Simulation summary

At the r2SCAN level, an interstitial Ag in porous organosilicate glass (SiCOH) (methyl:Si ratio 2:3) (charge -1 e, most stable site in each amorphous cell, cell-averaged) (remark: the glass is a bond-switching model) shows a net Bader charge of Ag of 0.05 e and a total magnetic moment of 0.0 μ_B.
At the r2SCAN level, Ag on Ti's site in rutile TiO2 [P42/mnm] (charge +1, atom: Ag with 6 O at 1.99 to 2.00 Å, part of the defect) (remark: metastable, as the same atoms form a lower defect) shows a net Bader charge on Ag in the ground state of 1.53 e.